With DFT-PBEsol, we obtain for antifluorite Li2Te (-4.5% uniaxial strain along [001]) a min. optical phonon freq. at Γ (imag. as negative) of 262.3 cm-1, a mean high-frequency relative permittivity of 5.162, a direction-averaged n(0) of 2.272 and an optical anisotropy Δn (n_e − n_o) of -0.026.
Calculations on NiReAs in F-43m (on the lattice of ReNiSb) with MACE-MPA-0 (machine-learned potential) yield a min. optical phonon freq. at Γ (imag. as negative) of -83.81 cm-1.